DFT results

With ωB97M-V//r²SCAN+rVV10 with a CCSD(T) cluster correction, we obtain for the reaction Si3H8(g) + H* → SiH3* + Si2H6(g) (exchange with a surface group; the molecule's Si atom gives one of its own H atoms to the leaving group, and takes the surface's) at a surface Si atom at a step's edge on stepped Si(001)-2x1:H surface, SB steps, no rebonding at the edge (4.73 nm² cell) (remark: not checked against measurements) an adsorption energy of the reactant before it reacts (negative values mean binding) of -0.49 eV, an E(separated products) − E(separated reactants) of -0.15 eV, a reaction energy from separated reactants to adsorbed products, before desorption of -0.50 eV and an energy of desorption of the gaseous product of 0.35 eV.
Calculations on a Ga atom (bonded to 4 O; 3.89 Å from the defect) at an O vacancy (charge 0; the missing O was bonded to 1 In, 1 Ga and 1 Zn; nearest metals In at 1.9 Å, Zn at 2.0 Å, Ga at 2.0 Å, Zn at 3.2 Å and Zn at 3.3 Å) in a-In–Ga–Zn–O with cation ratio In:Ga:Zn = 1:1:4 with HSE06 on r²SCAN geometries (remark: such values missed their lab check; a learned potential made the glass; it may ionize in a larger cell) yield a ⁷¹Ga QCC (C_Q) of 13.5 MHz.
Calculations on the reaction cyclo[CH2CH2CHCHCH]* → CpH* + H* on W(110) with harmonic transition-state theory on optB88-vdW//rev-vdW-DF2 (remark: the same calculation in rev-vdW-DF2 missed its lab check on barriers) yield a log10 k_fwd (s⁻¹) at 200 °C of 11.7, a log10 k_fwd (s⁻¹) at 300 °C of 11.9, a log10 k_fwd (s⁻¹) at 400 °C of 12.1 and a log10 of the reverse rate coefficient in s⁻¹ per surface site at 300 °C, for unit coverages of the reacting species of 6.0.
With harmonic transition-state theory on r²SCAN+rVV10//rev-vdW-DF2, we obtain for the ALD surface step MoF5* + B* → MoF4* + BF* on Mo(110) with 23.2 nm⁻² of preadsorbed B (1.12 nm² cell) (remark: the same calculation in rev-vdW-DF2 missed its lab check on clean surfaces' barriers; an adsorbed state may be short-lived; a ligand has nearly left the adsorbed molecule; the barrier may be too high, as the path starts above the reactants' lowest state; only an estimate, as no saddle converged) a log10 of the reverse rate coefficient in s⁻¹ per surface site at 300 °C, for unit coverages of the reacting species of -13.5.
Calculations on an O atom (bonded to 3 In and 1 Ga; 2.50 Å from the defect) at an O vacancy (charge +2; the missing O was bonded to 4 In; nearest metals In at 2.2 Å, In at 2.2 Å, In at 2.7 Å, In at 3.4 Å and In at 3.7 Å) in a-In–Ga–Zn–O with cation ratio In:Ga:Zn = 4:1:1 with r²SCAN (remark: such values missed their lab check; a learned potential made the glass; includes a lasting rearrangement of the glass) yield a C_Q(¹⁷O) of -2.13 MHz and a quadrupole asymmetry parameter η of 0.51.
Calculations on CCO(ads) on Pt(111) with r²SCAN+rVV10//rev-vdW-DF2 (remark: the same calculation in rev-vdW-DF2 missed its lab check) yield a ΔE_form with CH4, H2O and H2 gases as the energy reference of 3.19 eV.
With r²SCAN+rVV10, we obtain for an O atom (bonded to C and Hf) of intact adsorbed Hf(OMe)4 on hydroxylated α-Al2O3(0001) (15.3 bridging OH/nm²) (coverage 0.73 per nm²) an oxygen–carbon bond length of 1.40 angstrom, an oxygen–hafnium bond length of 1.99 angstrom and a height h above the top non-H atom of the adsorbate-free slab of 3.9 angstrom.
With GGA-PBEsol, we obtain for ytterbium-doped wurtzite GaN (25% of cation sites) (stress-free, one quasi-random Ga36Yb12N48 cell) (remark: the same calculation in r2SCAN+rVV10 missed its lab check) a high-frequency relative permittivity ε_∞ perpendicular to c of 6.25 and an extraordinary component of the high-frequency dielectric tensor, E ∥ c of 6.41.